With r2SCAN meta-GGA, we obtain for N_O in a-InGaZnO$_{4}$ (cooling rate 270 K/ps) (oxygen site, original nearest neighbors: Zn 1.93 Å, In 2.06 Å, In 2.13 Å) (remark: a learned potential made the glass; not checked against measurements, and a related check on crystals missed; a single hole may be bound too weakly; one site in one model; includes a lasting rearrangement of the glass) a donor level (+/0) below E$_{c}$ of 0.82 eV and a donor level (+/0) above E$_{v}$ of 0.51 eV. Calculations on an oxygen vacancy near the a-Al$_{2}$O$_{3}$/β-Ga$_{2}$O$_{3}$($\bar{2}$01) interface (3.3 Å into the β-Ga2O3 from interface 1, total charge 0, reaction: the O vacancy + H2 → 2 H on its cations) with HISS (remark: one path at one site in one model; not checked against measurements) yield a FS energy referenced to the separated reactants, neutral site and gas-phase H$_{2}$ of 0.41 eV. With harmonic transition-state theory on r2SCAN+rVV10//rev-vdW-DF2, we obtain for the reaction AlH2(Me-amd)* → AlH(Me-amd)* + H* on Al/Ir-terminated IrAl(110) (Me-amd: N,N'-dimethylacetamidinate) (remark: the same calculation in rev-vdW-DF2 missed its lab check on barriers) a log10 of the fraction of gas-phase collisions with the surface that lead to reaction at 300 °C of 0.0. With RPBE//r2SCAN+rVV10, we obtain for the reaction O-H* + AlMe2Cl → O-AlMeCl* + CH4 (first ligand exchange) on hydroxylated (101) surface of α-cristobalite SiO$_{2}$, 4.9 OH nm⁻², all single silanols (surface cell area 1.63 nm²) (remark: r2SCAN+rVV10 missed its lab check on barriers) an activation energy from the adsorbed state of 0.55 eV, a ΔE$_{TS}$ with reactants at infinite separation as reference of 0.05 eV and a reverse reaction barrier relative to the adsorbed product state of 1.97 eV.